Formula  Symmetry  System  Functional  Remark  Result
Ag3TiS4  P-43m  -  DFT (PBEsol)  -  atomic volume 25.9 Å³/atom
Ba2ZnO2I2  C2/m  -  an optimally tuned hybrid with spin-orbit coupling  -  calculated E_gap 5.87 eV
Sb16O21  P-43m  non-spin-polarized  DFT (r2SCAN)  -  atomic volume 20.0 Å³/atom
InF3·3H2O  Pc  -  hybrid DFT (HSE06)  -  calculated E_gap 6.79 eV
Li3Th(CN2)3(N3)  R-3m  -  DFT (r2SCAN)  -  atomic volume 12.7 Å³/atom
AgTeS  P213  -  DFT (r2SCAN)  -  atomic volume 24.1 Å³/atom
LiBa2Cd2As3  P63/mmc  -  hybrid DFT (HSE06)  -  calculated min. direct gap 1.04 eV
Li2HgSiO4  I-42m  -  DFT (r2SCAN)  -  crystal density 5.75 g/cm³; cohesive energy 4.59 eV atom⁻¹
Y2(CN2)3  C2/m  -  DFT (r2SCAN)  -  highest zone-centre vibrational wavenumber excluding the longitudinal-optical (LO) shift 2103 cm^-1; phonon frequency ω of the strongest Raman-active mode with 120 < ω < 400 cm⁻¹ 242 cm^-1; differential Raman cross-section per unit volume of the most intense peak between 120 and 400 cm⁻¹ 298.0 10⁻⁹ per cm and steradian; Raman efficiency summed over all non-longitudinal modes between 120 and 400 cm⁻¹ 1338.1 10⁻⁹ per cm and steradian; integrated intensity of the strongest Raman peak between 120 and 400 cm⁻¹ relative to the whole spectrum 18 %
Zr7Sn  P4/mmm  -  DFT (PBEsol)  -  smallest principal value of the phonon-limited resistivity tensor at 300 K 81.11 micro-ohm cm; electrical resistivity anisotropy ratio (max/min) 1.57; electron-phonon resistivity at 77 K in the Ziman approximation 18.32 micro-ohm cm; temperature coefficient of the phonon-limited resistivity at 300 K 0.35 % per K; Drude relaxation time at 300 K 5.1 fs; plasma frequency (PBEsol) 3.22 eV
InTaSe2  P63/mmc  -  r2SCAN+rVV10  -  magnetic moment 0.00 μ_B/atom
Na3Li4Zn3Cl13  P63  -  DFT (r2SCAN)  -  E_form -1.79 eV atom⁻¹
ZrHSe  P-6m2  -  r2SCAN+rVV10  -  ratio of the second-largest to the largest principal plasma energy 0.89
Rb2Cu2TiS4  P42/mcm  -  Boltzmann equation in r2SCAN  -  Tr(κL)/3 at 300 K from DFT (r2SCAN) and the Boltzmann transport equation 1.94 W m⁻¹ K⁻¹
MoCoP2  P63/mmc  -  DFT (r2SCAN)  -  r2SCAN resistivity of a square wire of width 8 nm at 300 K 31.2 micro-ohm cm
SrHF  P-62m  -  hybrid DFT (HSE06)  -  calculated E_gap 4.91 eV
CsKCl2F2  I4mm  -  DFT (r2SCAN)  -  static k value 6.9
Hg5Cl4  C2/m  -  r2SCAN+rVV10  -  E_form -0.59 eV atom⁻¹
LiDyIn2F6  R3m  -  DFT (r2SCAN)  4f moments left out  magnetic moment 0.00 μ_B/atom
rhombohedral CaUO4  -  temperature: 300  DFT (r2SCAN)  -  maximum directional lattice thermal conductivity at 300 K from the Boltzmann transport equation with r2SCAN 11.20 W m⁻¹ K⁻¹; smallest principal value of the lattice thermal conductivity tensor at 300 K from the Boltzmann transport equation with r²SCAN 7.82 W m⁻¹ K⁻¹; r2SCAN Boltzmann-transport lattice thermal conductivity anisotropy (highest/lowest direction) at 300 K 1.43; direction-averaged phonon thermal conductivity of the isotopically pure crystal at 300 K from the Boltzmann transport equation with r2SCAN 10.11 W m⁻¹ K⁻¹; mean ratio of phonon line width to phonon frequency at 300 K (DFT-BTE, r2SCAN) 1.8 %; relative coherence contribution to the lattice thermal conductivity at 300 K (BTE, r2SCAN) 3 %
SnNb2S4  R-3m  -  DFT (r2SCAN)  -  atomic volume 20.7 Å³/atom
Na2Ga2As2O7  P-3  gap: G0W0  the Bethe-Salpeter equation (on r2SCAN's bands, from G0W0's gap)  -  calculated optical gap (first bright exciton, based on the G₀W₀ band gap) 5.48 eV
antiperovskite Sc3SnC  -  -  DFT (PBEsol)  -  electron-phonon resistivity at 300 K 23.1 micro-ohm cm
Ba2Ag3Ge5  P-4m2  -  DFT (PBE)  -  atomic volume 23.7 Å³/atom
K4Zn4BiP3  Cm  -  r2SCAN+rVV10  -  calculated min. direct gap 0.28 eV
GaSiO2(PO4)  P1  -  DFT (r2SCAN)  -  E_form -2.49 eV atom⁻¹
V2FeH2  I4/mmm  -  DFT (r2SCAN)  -  crystal density 5.85 g/cm³; cohesive energy 3.89 eV atom⁻¹; D(EF) 0.43 per eV per atom
HF  Cmc21  -  r2SCAN, for one domain at 0 K  -  magnitude of the longitudinal piezoelectric coefficient d33 along c 16.2 pC/N
VS2  P-3m1  -  DFT (PBEsol)  -  E_form -0.95 eV atom⁻¹
BeV2O6  C2/c  -  r2SCAN+rVV10  -  crystal density 2.91 g/cm³; formation energy ΔEcp relative to the most competing phases 18 meV/atom; cohesive energy 6.03 eV atom⁻¹
LiBiSeS  Cmc21  -  r2SCAN+D4  -  atomic volume 24.6 Å³/atom
Cs4CdC16  P-3m1  -  DFT (r2SCAN)  -  smallest eigenvalue of the plasma frequency tensor 0.31 eV; planar-surface αs 58 %; plasmonic figure of merit −ε′/ε″ at 633 nm 0.77; reflectance at 633 nm 37 %; daylight transmittance at a film thickness of 10 nm 90 %; absolute reflectance anisotropy between polarizations at 633 nm 20 points